harmonic free energies on RPBE//rev-vdW-DF2 gives a layer of F adatoms on Si-terminated ZrSi₂(021) (lattice parameters c < a < b) (slab cell with a surface area of 0.92 nm²) (remark: not checked against measurements; rough, and ignores reactions; a lower bound, as no denser layer was counted) an equilibrium coverage at 200 °C and 10 Pa F₂ of 18.6 per nm², an equilibrium coverage at 300 °C and 10 Pa F₂ of 18.6 per nm² and an equilibrium coverage at 400 °C and 10 Pa F₂ of 18.6 per nm².
transition-state theory on rev-vdW-DF2//r2SCAN+rVV10 gives the reaction O-H* + Si2H6 → O-SiH3* + SiH4 on OH-terminated amorphous SiO₂ (4.1 OH nm⁻²) (1.45 nm² supercell, gas pressure 10 Pa) (remark: this method missed its lab check on sticking probabilities; a higher saddle may lie on the way; an unconfirmed saddle; one patch of a glass that a learned potential made; the slab has a lower form; with estimated vibrations) a log10 of the surface reaction rate constant relative to the adsorbed state, k in s⁻¹, T = 250 °C of -5.3.
harmonic transition-state theory on r2SCAN+rVV10//rev-vdW-DF2 gives the reaction Al(CH2CHCH2)(N(CH3)2)* → Al(CH2CHCH2)* + N(CH3)2* on Al/Rh-terminated RhAl(110) (remark: the same calculation in rev-vdW-DF2 missed its lab check on barriers) a log10 of the rate constant of the forward reaction in s⁻¹ at 200 °C of 4.1, a log10 of the rate constant of the forward reaction in s⁻¹ at 300 °C of 5.8, a log10 of the rate constant of the forward reaction in s⁻¹ at 400 °C of 6.9 and a log10 of the site-normalized backward rate constant in s⁻¹ at unit coverages, 300 °C of 10.2.
rev-vdW-DF2 gives Al-for-W substitution in a freestanding 2H-phase WSe₂ monolayer (remark: not checked against measurements) an E_form (neutral, vs. fcc Al and bcc W) of 2.46 eV.
RPBE//r2SCAN+rVV10 predicts that the reaction F(g) → F(surface) on initially bare Cu(110), after adsorbing 16.7 F per nm² (0.72 nm² cell) (remark: r2SCAN+rVV10 missed its lab check; a rebuilt layer, which a real surface needn't reach) has a ΔEr averaged over coverage from 0 to this value of -3.32 eV.
optB88-vdW//rev-vdW-DF2 predicts that the reaction MoH2Cp2* → MoH2(cyclo[CCHCHCHCH])(Cp)* + H* on Si-terminated hexagonal MoSi2(10-11) (remark: the same calculation in rev-vdW-DF2 missed its lab check) has an activation energy from the adsorbed reactant of 1.03 eV and an ETS relative to the gas-phase reactant of -0.31 eV.
transition-state theory on rev-vdW-DF2//r2SCAN+rVV10 (no better than guessing on published processes) predicts that the initial uptake of PH3 with no inhibitor on bare Si(100), with buckled dimers (p(2×2)) versus methylated amorphous SiO2 (a model of SiOCH), with 2.8 Si-CH3 and 1.4 OH per nm² (precursor pressure of 10 Pa) (remark: this method missed its lab check on sticking probabilities; first steps on ideal surfaces, not a film's selectivity; one patch of a glass that a learned potential made; the limits are for a further step that takes 1 s or no time; the slab may have a lower form; this approach missed its lab check on selectivity; uptake on bare Si may be too low) has a decadic logarithm of the rate of uptake on adsorbate-free Si normalised to that on SiOCH (lower bound, 400 °C) of 19.0, a decadic logarithm of the rate of uptake on adsorbate-free Si normalised to that on SiOCH (lower bound, 500 °C) of 14.9, a decadic logarithm of the rate of uptake on adsorbate-free Si normalised to that on SiOCH (lower bound, 600 °C) of 11.7, an upper-bound log10 relative uptake rate on clean, unpassivated Si with respect to SiOCH at 400 °C of 21.7, an upper-bound log10 relative uptake rate on clean, unpassivated Si with respect to SiOCH at 500 °C of 19.2 and an upper-bound log10 relative uptake rate on clean, unpassivated Si with respect to SiOCH at 600 °C of 17.3.
scalar-relativistic Hartree-Fock gives an isolated Co⁰–Sn⁰ atom pair (lowest-energy state found, zero impact parameter, as a function of c.m. collision energy) (remark: not checked against measurements) a closest-approach distance at 1000 eV of 0.617 angstrom and a closest-approach distance at 3000 eV of 0.444 angstrom.
r2SCAN on HSE06 geometries gives the Fe(Si) defect in beta-silicon nitride (charge +1, spin 5/2, about Cs symmetry, nucleus: Si with 4 N at 1.72 to 1.74 Å, 3.03 Å from the atom with the most spin, mean of 4 alike) (remark: a state with opposed spins is lower; not HSE06's ground state; the isotropic part lacks core polarization) a Fermi-contact hyperfine coupling a for silicon-29 of -3.40 MHz and an A_dip(²⁹Si) (A∥ = A_iso + 2A_dip) of -0.60 MHz.
r2SCAN+rVV10 predicts that initially bare CoSi2(111), ending in a Si-Co-Si trilayer, after adsorbing 16.4 H per nm² (1.10 nm² slab cell) has a mean Bader charge (added H bonded to 1 Co and 1 Si) of -0.48 e, a mean H-Co bond length (added H bonded to 1 Co and 1 Si) of 1.583 Å and a mean H-Si bond length (added H bonded to 1 Co and 1 Si) of 1.673 Å.
PBE0-D3(BJ)//ωB97X-D3(BJ) gives electron-impact ion-pair formation from gas-phase Al(AsH₃) giving AsH₃⁺ + Al⁻ (remark: not checked against measurements) a thermodynamic threshold (T = 0 K) of 9.53 eV.
ωB97M-V without VV10//ωB97X-D3(BJ) gives gaseous Zr(O)H (name: hydridooxozirconium) a permanent electric dipole moment of 5.04 D.